Calculated properties

formula; space group; system; functional; work function Φ [eV]
Sc₃RuSi₃; Pnma; (101)-oriented surface; DFT-r2SCAN; 3.58